Pd5CdSe (space group P4/mmm, tetragonal), cell and coordinates from the r²SCAN meta-GGA; r2SCAN + Boltzmann transport with a constant relaxation time (remark: this method missed its lab check on Hall coefficients for a constant mean free path; a component's sign depends on the scattering that is assumed); ordinary low-field Hall coefficient RH for B ∥ a at 295 K (negative for electrons) 5.09 ×10⁻¹⁰ m³/C; normal Hall coefficient at 295 K in a weak magnetic field parallel to c (negative for n-type conduction) 0.112 ×10⁻¹⁰ m³/C; orientation-averaged normal Hall coefficient at 295 K (low field, negative for n-type conduction) 3.43 ×10⁻¹⁰ m³/C
D022 TaPd3 (space group I4/mmm), r2SCAN structure; r2SCAN + Boltzmann transport with a constant relaxation time (remark: this method missed its lab check on Hall coefficients for a constant mean free path); ordinary low-field Hall coefficient RH for B ∥ a at 295 K (negative for electrons) 2.67 ×10⁻¹⁰ m³/C; normal Hall coefficient at 295 K in a weak magnetic field parallel to c (negative for n-type conduction) 4.06 ×10⁻¹⁰ m³/C; orientation-averaged normal Hall coefficient at 295 K (low field, negative for n-type conduction) 3.13 ×10⁻¹⁰ m³/C